{"compound": "tetragonal magnesium gallium telluride MgGa2Te4", "space_group": "No. 82", "method": "r²SCAN+rVV10", "density ρ [g cm⁻³]": 5.01, "energy relative to competing phases [meV atom⁻¹]": -5, "cohesive energy [eV atom⁻¹]": 3.13}
{"compound": "tetragonal Na-Bi compound NaBi", "space_group": "No. 123", "method": "r²SCAN", "density ρ [g cm⁻³]": 6.82, "energy relative to competing phases [meV atom⁻¹]": -45, "cohesive energy [eV atom⁻¹]": 2.07, "electronic density of states at the Fermi level N(E_F) [per eV per atom]": 0.33, "measured": "density = 6.65 g/cm³ (X-ray)"}
{"compound": "Ag2CdSiS4", "space_group": "Pc", "method": "r²SCAN+rVV10", "density ρ [g cm⁻³]": 4.58, "energy relative to competing phases [meV atom⁻¹]": -10, "cohesive energy [eV atom⁻¹]": 3.66}
{"compound": "tetragonal mercury zinc telluride HgZn3Te4", "space_group": "No. 121", "method": "r²SCAN", "density ρ [g cm⁻³]": 6.25, "energy relative to competing phases [meV atom⁻¹]": 6, "cohesive energy [eV atom⁻¹]": 2.21}
{"compound": "tetragonal V-Pt compound VPt8", "space_group": "No. 139", "method": "r²SCAN", "density ρ [g cm⁻³]": 19.85, "energy relative to competing phases [meV atom⁻¹]": -31, "cohesive energy [eV atom⁻¹]": 5.86, "electronic density of states at the Fermi level N(E_F) [per eV per atom]": 1.05}
{"compound": "TlSe-type InGaTe2", "method": "r²SCAN", "density ρ [g cm⁻³]": 5.90, "energy relative to competing phases [meV atom⁻¹]": 103, "cohesive energy [eV atom⁻¹]": 2.80}
{"compound": "rhombohedral thallium scandium selenide TlScSe2", "space_group": "No. 166", "method": "r²SCAN+rVV10", "density ρ [g cm⁻³]": 6.59, "energy relative to competing phases [meV atom⁻¹]": -45, "cohesive energy [eV atom⁻¹]": 4.45}
{"compound": "rhombohedral bismuth indium telluride BiInTe2", "space_group": "No. 166", "method": "r²SCAN+rVV10", "density ρ [g cm⁻³]": 7.33, "energy relative to competing phases [meV atom⁻¹]": 44, "cohesive energy [eV atom⁻¹]": 2.84, "electronic density of states at the Fermi level N(E_F) [per eV per atom]": 0.03}
{"compound": "cubic Zr-Ti-Co compound ZrTiCo2", "space_group": "No. 225", "method": "r²SCAN", "density ρ [g cm⁻³]": 7.12, "energy relative to competing phases [meV atom⁻¹]": 40, "cohesive energy [eV atom⁻¹]": 5.28, "electronic density of states at the Fermi level N(E_F) [per eV per atom]": 0.54}
{"compound": "LiMo2(PO4)3", "space_group": "C2", "method": "r²SCAN+U", "density ρ [g cm⁻³]": 3.44, "energy relative to competing phases [meV atom⁻¹]": 8}
{"compound": "alpha-Ti2Be17", "method": "r²SCAN", "density ρ [g cm⁻³]": 2.48, "energy relative to competing phases [meV atom⁻¹]": -36, "cohesive energy [eV atom⁻¹]": 4.10, "electronic density of states at the Fermi level N(E_F) [per eV per atom]": 0.19, "measured": "density = 2.46 g/cm³ (rhombohedral, X-ray density)"}
{"compound": "CaMnSe2", "space_group": "P3m1", "method": "r²SCAN", "density ρ [g cm⁻³]": 4.01, "energy relative to competing phases [meV atom⁻¹]": 119, "cohesive energy [eV atom⁻¹]": 4.11}